LAK with a full core hole on r²SCAN geometries run on InGaZnO4 in the amorphous phase, O atom (of a hydroxyl; neighbours Zn at 1.91 Å (which has 4 O), Ga at 2.13 Å (5 O), In at 2.31 Å (6 O); H at 0.979 Å; 0.98 Å from the defect) at interstitial H (charge +1; as a hydroxyl; nearest metals Zn at 2.2 Å, In at 2.5 Å, In at 2.6 Å, Ga at 2.6 Å and In at 2.7 Å), 1 eV broadening, energies calibrated against the measured ZnO peak (remark: not checked against measurements; a learned potential made the glass) finished: cross-section at the top of the only O K-edge NEXAFS peak = 1.56 Mb
LAK with a full core hole on r²SCAN geometries run on a-InGaZnO (In:Ga:Zn = 4:2:3), O atom (neighbours Ga at 1.81 Å (which has 4 O), Ga at 1.87 Å (4 O), Ga at 1.91 Å (4 O); 2.42 Å from the defect) at an O vacancy (charge +2; the missing O was bonded to 2 In and 2 Ga; nearest metals Ga at 2.3 Å, In at 2.3 Å, Ga at 2.6 Å, In at 2.6 Å and In at 3.4 Å), 1 eV broadening, energies calibrated against the measured ZnO peak (remark: not checked against measurements; a learned potential made the glass) finished: O K-edge XAS peak cross-section (1st of 3 peaks) = 1.28 Mb, O K-edge absorption cross section at the 2nd of 3 peaks = 1.06 Mb, O K-edge absorption cross section at the 3rd of 3 peaks = 0.34 Mb
r²SCAN with a full core hole run on a-InGaZnO (In:Ga:Zn = 10:1:1), O atom (neighbours Ga at 1.89 Å (which has 5 O), In at 2.16 Å (6 O), In at 2.26 Å (6 O), In at 2.33 Å (6 O)), undefected host, quenched structure no. 3, broadening width 1 eV, energies corrected to reproduce the experimental peak in ZnO (remark: not checked against measurements; a learned potential made the glass) finished: O K-edge XAS peak cross-section (1st of 4 peaks) = 0.93 Mb, O K-edge absorption cross section at the 2nd of 4 peaks = 0.80 Mb, O K-edge absorption cross section at the 3rd of 4 peaks = 0.57 Mb, O K-edge NEXAFS peak height (absolute cross section, 4th of 4 peaks) = 0.39 Mb
r²SCAN with half a core hole run on amorphous In-Zn oxide (In:Zn = 1:3), O atom (neighbours Zn at 1.96 Å (which has 4 O), Zn at 1.99 Å (4 O), Zn at 2.06 Å (5 O), In at 2.12 Å (5 O)), defect-free, quenched sample 2, 1 eV broadening, energy scale calibrated to ZnO's measured peak (remark: not checked against measurements; a learned potential made the glass) finished: O K-edge XAS peak cross-section (1st of 2 peaks) = 1.01 Mb, O K-edge absorption cross section at the 2nd of 2 peaks = 0.88 Mb
LAK with a full core hole on r²SCAN geometries run on a-InGaZnO (In:Ga:Zn = 3:1:2), O atom (neighbours Ga at 2.02 Å (which has 6 O), In at 2.17 Å (6 O), In at 2.19 Å (6 O), In at 2.22 Å (6 O)), undefected host, quenched structure no. 3, broadening width 1 eV, energies corrected to reproduce the experimental peak in ZnO (remark: not checked against measurements; a learned potential made the glass) finished: O K-edge XAS peak cross-section (1st of 2 peaks) = 0.77 Mb, O K-edge absorption cross section at the 2nd of 2 peaks = 1.13 Mb
LAK with a full core hole on r²SCAN geometries run on a-InGaZnO (In:Ga:Zn = 1:1:4), O atom (neighbours Ga at 1.81 Å (which has 4 O), Zn at 1.94 Å (4 O), Ga at 1.98 Å (4 O); 2.94 Å from the defect) at an O vacancy (charge 0; the missing O was bonded to 1 In, 1 Ga and 2 Zn; nearest metals Ga at 1.6 Å, Zn at 1.7 Å, In at 2.4 Å, Zn at 2.6 Å and Zn at 3.3 Å), 1 eV broadening, energies calibrated against the measured ZnO peak (remark: not checked against measurements; a learned potential made the glass) finished: O K-edge XAS peak cross-section (1st of 3 peaks) = 0.72 Mb, O K-edge absorption cross section at the 2nd of 3 peaks = 1.04 Mb, O K-edge absorption cross section at the 3rd of 3 peaks = 0.38 Mb
LAK with a full core hole on r²SCAN geometries run on a-InZnO (In:Zn = 1:1), O atom (neighbours Zn at 1.96 Å (which has 5 O), Zn at 1.97 Å (4 O), Zn at 2.04 Å (4 O), In at 2.17 Å (6 O)), undefected host, quenched structure no. 2, broadening width 1 eV, energies corrected to reproduce the experimental peak in ZnO (remark: not checked against measurements; a learned potential made the glass) finished: O K-edge XAS peak cross-section (1st of 3 peaks) = 1.23 Mb, O K-edge absorption cross section at the 2nd of 3 peaks = 0.78 Mb, O K-edge absorption cross section at the 3rd of 3 peaks = 0.42 Mb
r²SCAN with a full core hole run on a-InGaZnO (In:Ga:Zn = 2:1:2), mean spectrum of 8 random O atoms, undefected host, quenched structure no. 1, broadening width 1 eV, energies corrected to reproduce the experimental peak in ZnO (remark: not checked against measurements; a learned potential made the glass) finished: O K-edge XAS peak cross-section (1st of 2 peaks) = 0.94 Mb, O K-edge absorption cross section at the 2nd of 2 peaks = 0.78 Mb